| Formula | Symmetry | Case | Theory | Remark | Result |
|---|---|---|---|---|---|
| Bi₄SnTe₇ | P-3m1 | electron carriers | HSE06 + SOC | - | Seebeck coefficient (1e+18 cm⁻³ doping, 900 K) -21 uV/K; Seebeck coefficient (1e+19 cm⁻³ doping, 900 K) -34 uV/K |
| Fe2VAl | Fm-3m | - | GW (G0W0@HSE06) | - | theoretical band gap E_g 0.28 eV |
| IrVTe₄ | Cm | 193Ir Mössbauer resonance | r2SCAN+rVV10 | - | quadrupolar splitting for Ir 0.90 mm/s; Ir-site V_zz 5.82 ×10²¹ V/m²; EFG asymmetry parameter η at the Ir site 0.20 |
| Hf3NbFe2 | P4/mmm | - | DFT (r2SCAN) | - | mean spins by Hirshfeld partitioning (Fe) 1.16 μB |
| MnRuPdSn | I-4m2 | - | r2SCAN + SOC | - | Mn orbital moment for magnetization along the c axis 0.023 μ_B; Sn orbital moment for magnetization along the c axis 0.002 μ_B; Mn orbital moment for magnetization along the a axis 0.021 μ_B; Sn orbital moment for magnetization along the a axis 0.001 μ_B |
| C28H22Cl4O4 | P-1 | - | r2SCAN+rVV10 shifted to the HSE06 gap | - | index of refraction n for 589 nm light 1.77 |
| Pd₂AuAl₂ | P4/mbm | 197Au Mössbauer resonance | DFT (r2SCAN) | - | quadrupolar splitting for Au 1.04 mm/s; Au-site V_zz 9.81 ×10²¹ V/m²; EFG asymmetry parameter η at the Au site 0.00 |
| Ca2AlOsO6 | P21/c | - | DFT (r2SCAN) | - | Os-site V_zz -1.81 ×10²¹ V/m²; EFG asymmetry parameter η at the Os site 0.44; abs(C_Q) for Os 37.7 MHz; highest ν_NQR(Os) 19.5 MHz |
| CdAl₄As₄Se | R3m | p-type conduction | HSE06 + SOC | - | highest power factor normalised by the relaxation time at 600 K with a Seebeck coefficient of magnitude no less than 100 microvolts per K 22 ×10¹⁰ W/(m K² s) |
| CsPd₂Hg | R-3m | - | DFT (r2SCAN) | - | abs(C_Q) for Pd 62.6 MHz; highest ν_NQR(Pd) 18.8 MHz; Hg-site V_zz 50.0 ×10²¹ V/m²; EFG asymmetry parameter η at the Hg site 0.00; abs(C_Q) for Hg 468 MHz; highest ν_NQR(Hg) 234 MHz |
| Ba2OTe | P4/nmm | interstitial H, in the growth that favours it most | r2SCAN+rVV10 with HSE06 band edges | - | defect formation energy with E_F halfway between the VBM and CBM 0.31 eV |
| Ti₃VIn₂ | P-3m1 | - | r2SCAN + SOC | - | anisotropy constant K -0.13 MJ/m³; magnetic anisotropy ΔE -0.087 meV per magnetic atom |
| I4/mmm Dy2O2Te(101) on Fd-3m Si(111) | - | - | r2SCAN+rVV10 | - | work of separation per unit area 1.19 J/m^2; interface dipole barrier -1.98 eV |
| Ag₂Au₂Zn₅ | C2/m | 197Au Mössbauer resonance | DFT (r2SCAN) | - | quadrupolar splitting for Au -0.54 mm/s; Au-site V_zz -5.03 ×10²¹ V/m²; EFG asymmetry parameter η at the Au site 0.25 |
| RbIrO₃ | Cmcm | - | DFT (r2SCAN) | - | Fermi-level DOS including spin-orbit effects 0.23 per eV per atom |
| molybdenite (MoS₂) | P6₃/mmc | erbium-on-molybdenum substitution | hybrid DFT (HSE06) | further charges may be stable; 4f levels left out; this method failed its lab check on such levels | acceptor level (0/1-) below E_c 1.24 eV |